Simulation summary

Task: estimate the DFT (r2SCAN) result for a (001)-oriented Pd₅V₂ surface (C2/c) (t_film = 10.4 Å).
Answer: density of states N(E) averaged over approximately EF ± 0.2 eV 0.790 states/eV per atom, spin polarization near the Fermi level 31.68 % and maximum local spin moment 1.900 μ_B

Q: What does DFT (PBEsol) give for a (110) film of V2MoPd (about 11 Å thick, with Zn for the outermost Pd)?
A: The density of states N(E) averaged over approximately EF ± 0.2 eV is 1.323 states/eV per atom.

Task: estimate the r2SCAN+SOC result for Hf2RuSi2 (P4/mbm).
Answer: density of states N(E) averaged over approximately EF ± 0.2 eV 0.309 states/eV per atom

Task: estimate the DFT (PBEsol) result for a (110)-oriented SnCo₂Zr₂ surface (Cmmm) (t_film = 3.7 Å) (remark: doubtful).
Answer: density of states N(E) averaged over approximately EF ± 0.2 eV 1.047 states/eV per atom